First-principles data

r²SCAN gives Mn₅Fe₂S₈ (Aea2, #41) a formation energy of -0.90 eV per atom.
r2SCAN+rVV10 gives Zr(HPO₄)F₂ (P1̄, #2) a formation energy of -2.88 eV per atom.
r²SCAN predicts that LaVMn₂ (P4/nmm, #129) has a formation energy of -0.05 eV per atom.
r2SCAN+U gives MnGa₃O₆ (P1, #1) a formation energy of -2.09 eV per atom.
r2SCAN+U predicts that Li₂Ba₅W₂TeO₁₅ (P6₃mc, #186) has a formation energy of -2.68 eV per atom.
r²SCAN gives LiNbFe₂P₂ (P4mm, #99) a formation energy of -0.62 eV per atom.
r²SCAN predicts that CaCdVO₃Te (P2₁, #4) has a formation energy of -2.21 eV per atom.
r2SCAN+rVV10 gives LaWO₅ (Cmmm, #65) a formation energy of -2.64 eV per atom.
r²SCAN gives MgSiO₃ perovskite a formation energy of -2.87 eV per atom. In experiments on it, the formation enthalpy is -1445.1 kJ/mol (perovskite, 298.15 K).
r²SCAN predicts that InGa₂Ge₃ (R3m, #160) has a formation energy of 0.07 eV per atom.
HSE06 gives Al(OH)F₂ (I4₁/amd, #141) a formation energy of -2.84 eV per atom.
r2SCAN+rVV10 predicts that Ag₄CoS₃ (P2₁/c, #14) has a formation energy of -0.20 eV per atom.